Simulation summary

With HSE06 on r2SCAN+rVV10 geometries, we obtain for Mg/Ta co-substituted wurtzite GaN with cation-site fractions of 16.7% Mg and 8.33% Ta (unstressed, one Ga₃₆Mg₈Ta₄N₄₈ SQS, +P to −P along the lowest unconstrained path located, 48 f.u. switched) (remark: not checked against measurements) a switching barrier of 97.2 meV per formula unit. With rev-vdW-DF2, we obtain for Cl/CoSi₂(111) (adatom, Si-terminated surface, preadsorbed I at 6.3 nm⁻²) (simulation cell of 1.12 nm² in the surface plane) (remark: this method missed its lab check on clean surfaces; the layer has a lower arrangement that the search missed) an adsorption energy (negative if bound) of -3.09 eV and a change in adsorption energy from the clean surface (positive if weaker) of 0.13 eV. With ωB97M-V/SMD//B3LYP-D4, we obtain for aqueous Si-O bond rupture in the Si(NH₂)(OH)₂-OSiH₃ cluster model of Si oxynitride with H₃PO₄ and H₃O⁺ as co-reactants (explicit solvation by 3 extra waters, 1 molar etchant in preassociated form, associative channel) (remark: this method missed its lab check) a Gibbs energy of the reactant complex relative to the separated reactants (25 °C) of -7.3 kJ/mol, a Gibbs energy of the first transition state relative to the separated reactants (Si-O forms, 25 °C) of 18.5 kJ/mol, a Gibbs energy of the first intermediate relative to the separated reactants (adduct, 25 °C) of -1.1 kJ/mol, a Gibbs energy of the second transition state relative to the separated reactants (Si-O forms, 25 °C) of 36.3 kJ/mol, a Gibbs energy of the second intermediate relative to the separated reactants (adduct, 25 °C) of 0.4 kJ/mol and a Gibbs energy of the third transition state relative to the separated reactants (H transfer, 25 °C) of 0.7 kJ/mol. With r²SCAN, we obtain for interstitial hydrogen in amorphous indium tin oxide (In:Sn = 5:1) (mean over samples, Fermi level at the conduction band minimum, against ½H₂) (remark: a learned potential made the glass; the activation energy is too high, to judge by measurements on In-Ga-Zn oxides) a lowest formation energy plus long-range migration barrier (charge +1) of -0.52 eV.